Computed values

EAM (force field) gives MoAl (Fd3̄m, #227) a lowest q = 0 optical phonon frequency ν_opt (minus sign if imaginary) of 159.4 cm^-1.

DFT-r2SCAN predicts that RhAsS (P2₁3, #198) has a volume of 16 Å³/atom.

DFT-PBEsol gives ZnSnBr₆ (R3̄, #148) a lowest q = 0 optical phonon frequency ν_opt (minus sign if imaginary) of 36.30 cm^-1.

LAK gives Mg₂Sc₂Si₂O (I4/mmm, #139) a DOS within ~0.2 eV of E_F of 0.086 states/eV per atom.

DFT-r2SCAN gives Hf₂TaC₂ (R3̄m, #166) a ΔH_f of -0.8 eV atom⁻¹.

DFT-r2SCAN predicts that CrTiSiC₃ (P3m1, #156) (lattice fixed to that of WTiSiC₃) has a net spin moment of 0.3 μB per atom.

DFT-HSE06 gives Ta₃Se (Pm3̄n, #223) a volume of 17 Å³/atom.

PBEsol+DMFT gives MnAl (P4/mmm) (at 5 GPa) a largest local d moment surviving at long times in the paramagnet of 1.860 Bohr magnetons, a largest equal-time local magnetic moment of any d shell of 2.492 Bohr magnetons and a mass enhancement factor of 4.189.

optB88-vdW predicts that L12 VIr₃ (+3% axial strain along [001] at fixed cross-section) has a calculated band-gap energy of 0.0 eV.

MACE-MPA-0+D3(BJ) (machine-learned potential) predicts that GaAlNP (P3m1) (+1.5% uniaxial strain along [0001]) has a ΔE vs. the undeformed cell of 1.804 meV/atom and a uniaxial stress σ (positive in tension) of 2.529 GPa.

DFT-PBEsol gives HfTiTa₂Ge₂ (I4mm, #107) a volume of 17 Å³/atom.

DFT (LDA) predicts that KInH₂F₄ (I422, #97) has a volume of 13 Å³/atom.

DFT-r2SCAN predicts that Sb₂Te₅ (Fdd2, #43) has a calculated minimum direct energy gap of 1.268 eV.

DFT-r2SCAN predicts that ZrTa2SiC2 (P63mc) (on the lattice of ZrTa2AlC2) has a nearest-neighbor distance averaged over all atoms of 2.332 Å and a mean Si-site bond distance (CN = 12) of 3.016 Å.

DFT-PBEsol gives SrGaSi (P-6m2) a volume of 23 Å³/atom.

DFT-HSE06 predicts that Ag2ZnGeSe4 (I-42m) has a ΔH_f of -0.4 eV atom⁻¹.